DFT results

Q: What does GGA-PBEsol give for Ru2Si (P-62m)?
A: The density of states within about 0.2 eV of the Fermi level is 0.761 states/eV per atom.

Task: estimate the GGA-PBEsol result for Y3ScC2S2 (P3m1, trigonal).
Answer: energy of formation -1.3 eV/atom